When K₃CdCl₅ (potassium cadmium chloride) [I4/mcm, no. 140] is calculated with r2SCAN+rVV10 shifted to the HSE06 gap, the long-wavelength index of refraction is 1.65, the high-frequency dielectric constant is 2.72, the real refractive index (589 nm) is 1.67, the birefringence in the long-wavelength limit is 0.016, the optical birefringence at 589 nm is 0.017 and the constringence is 42.

We ran r2SCAN shifted to the HSE06 gap on CaCd₂As₂ (calcium cadmium arsenide) [P-3m1, no. 164] and found that its long-wavelength index of refraction is 3.36, its high-frequency dielectric constant is 11.3, its real refractive index (589 nm) is 3.79, its birefringence in the long-wavelength limit is 0.028, its optical birefringence at 589 nm is 0.045 and its direct absorption onset at α = 1 μm⁻¹ is 1.04 eV.

We ran r2SCAN+rVV10 shifted to the HSE06 gap on C₁₃H₁₂N₂O₅ [P-1, no. 2] and found that its long-wavelength index of refraction is 1.85, its high-frequency dielectric constant is 3.42, its real refractive index (589 nm) is 2.02, its birefringence in the long-wavelength limit is 0.446, its optical birefringence at 589 nm is 0.680 and its direct absorption onset at α = 1 μm⁻¹ is 2.26 eV.

When YPS₄ [C2/m, no. 12] is calculated with r2SCAN+rVV10 shifted to the HSE06 gap, the long-wavelength index of refraction is 2.26, the high-frequency dielectric constant is 5.10, the real refractive index (589 nm) is 2.37, the birefringence in the long-wavelength limit is 0.123, the optical birefringence at 589 nm is 0.144 and the direct absorption onset at α = 1 μm⁻¹ is 3.04 eV.

When K₂LiBi intermetallic [Cmcm, no. 63] is calculated with r2SCAN shifted to the HSE06 gap+SOC, the long-wavelength index of refraction is 2.82, the high-frequency dielectric constant is 7.96, the real refractive index (589 nm) is 3.35, the birefringence in the long-wavelength limit is 0.112, the optical birefringence at 589 nm is 0.723 and the direct absorption onset at α = 1 μm⁻¹ is 0.75 eV.

When Li₆CrO₅Br [I-4m2, no. 119] is calculated with r2SCAN+U shifted to the HSE06 gap, the long-wavelength index of refraction is 1.80, the high-frequency dielectric constant is 3.25, the real refractive index (589 nm) is 1.85, the direct absorption onset at α = 1 μm⁻¹ is 2.46 eV, the computed absorption onset relative to the band gap is 0.13 eV and the direct absorption onset at α = 10 μm⁻¹ is 4.15 eV.

When Ta₂O₅ (tantalum oxide) [Pmmn, no. 59] is calculated with r2SCAN shifted to the HSE06 gap, the long-wavelength index of refraction is 2.08, the high-frequency dielectric constant is 4.32, the real refractive index (589 nm) is 2.14, the birefringence in the long-wavelength limit is 0.252, the optical birefringence at 589 nm is 0.291 and the constringence is 25. When Ta2O5 (phase not stated) is measured, the refractive index is 2.24 (single crystal, at 514.5 nm) and the electronic permittivity is 4.8.

We ran r2SCAN shifted to the HSE06 gap on Zn3V2O8 [C2/c] and found that its long-wavelength index of refraction is 2.04, its high-frequency dielectric constant is 4.17, its real refractive index (589 nm) is 2.10, its birefringence in the long-wavelength limit is 0.064, its optical birefringence at 589 nm is 0.071 and its constringence is 25.

When BaRuO4 [P21/c] is calculated with r2SCAN shifted to the HSE06 gap, the long-wavelength index of refraction is 2.05, the high-frequency dielectric constant is 4.21, the real refractive index (589 nm) is 2.17, the birefringence in the long-wavelength limit is 0.128, the optical birefringence at 589 nm is 0.180 and the direct absorption onset at α = 1 μm⁻¹ is 2.53 eV.

We ran r2SCAN shifted to the HSE06 gap on PbUO₄ (lead uranium oxide) [C2/c, no. 15] and found that its long-wavelength index of refraction is 2.20, its high-frequency dielectric constant is 4.85, its real refractive index (589 nm) is 2.28, its birefringence in the long-wavelength limit is 0.156, its optical birefringence at 589 nm is 0.163 and its constringence is 22.

We ran r2SCAN+rVV10 shifted to the HSE06 gap on TlLaS₂ (thallium lanthanum sulfide) [R-3m, no. 166] and found that its long-wavelength index of refraction is 2.53, its high-frequency dielectric constant is 6.39, its real refractive index (589 nm) is 2.70, its birefringence in the long-wavelength limit is 0.001, its optical birefringence at 589 nm is 0.002 and its constringence is 11.

We ran r2SCAN shifted to the HSE06 gap on K₂Ca₃Si₃O₁₀ [C2/c, no. 15] and found that its long-wavelength index of refraction is 1.66, its high-frequency dielectric constant is 2.75, its real refractive index (589 nm) is 1.67, its birefringence in the long-wavelength limit is 0.004, its optical birefringence at 589 nm is 0.004 and its constringence is 66.

We ran r2SCAN shifted to the HSE06 gap+SOC on BiSe2 [C2/m] and found that its long-wavelength index of refraction is 4.19, its high-frequency dielectric constant is 17.5, its real refractive index (589 nm) is 3.91, its birefringence in the long-wavelength limit is 0.554, its optical birefringence at 589 nm is 1.085 and its direct absorption onset at α = 1 μm⁻¹ is 0.80 eV.

When ordered Ge₀.₁₂₅Si₀.₈₇₅O₂ [P3₁21, no. 152] is calculated with r2SCAN shifted to the HSE06 gap, the long-wavelength index of refraction is 1.54, the high-frequency dielectric constant is 2.37, the real refractive index (589 nm) is 1.55, the birefringence in the long-wavelength limit is 0.003, the optical birefringence at 589 nm is 0.003 and the constringence is 87.

We ran r2SCAN shifted to the HSE06 gap on La₃Ga₃Al₂SnO₁₄ [P321, no. 150] and found that its long-wavelength index of refraction is 1.85, its high-frequency dielectric constant is 3.43, its real refractive index (589 nm) is 1.88, its birefringence in the long-wavelength limit is 0.000, its optical birefringence at 589 nm is 0.001 and its constringence is 47.

When C₁₄H₂₀O₂ [P2₁/c, no. 14] is calculated with r2SCAN+rVV10 shifted to the HSE06 gap, the long-wavelength index of refraction is 1.66, the high-frequency dielectric constant is 2.75, the real refractive index (589 nm) is 1.70, the birefringence in the long-wavelength limit is 0.263, the optical birefringence at 589 nm is 0.323 and the constringence is 20.